Computed values

DFT-r2SCAN predicts that Brᵢ diffusion in rhombohedral lanthanum aluminium oxide (space group R3̄c, rhombohedral) (path: the lowest for long-range travel, charge -1) (remark: rough, as the host's stress is far from linear; a rival form or path lies close; an unconfirmed saddle; not checked against measurements) has a migration volume (positive if pressure raises the barrier) of 0.8 Å³, a slope of the migration barrier with tensile biaxial strain in the (001) plane of 10 meV/%, a slope of the migration barrier with tensile strain under uniaxial stress along [100] (minimum over orientations) of -33 meV/% and a slope of the migration barrier with tensile strain under uniaxial stress along [100] (maximum over orientations) of 26 meV/%.
DFT-PBEsol gives Kᵢ diffusion in boron nitride (space group F4̄3m, cubic) (path: the lowest for long-range travel, charge +1) (remark: a rival form or path lies close; not checked against measurements) a migration volume (positive if pressure raises the barrier) of 2.1 Å³, a slope of the migration barrier with tensile biaxial strain in the (001) plane (minimum over orientations) of -108 meV/%, a slope of the migration barrier with tensile biaxial strain in the (001) plane (maximum over orientations) of -18 meV/%, a slope of the migration barrier with tensile strain under uniaxial stress along [110] (minimum over orientations) of -254 meV/% and a slope of the migration barrier with tensile strain under uniaxial stress along [110] (maximum over orientations) of 163 meV/%.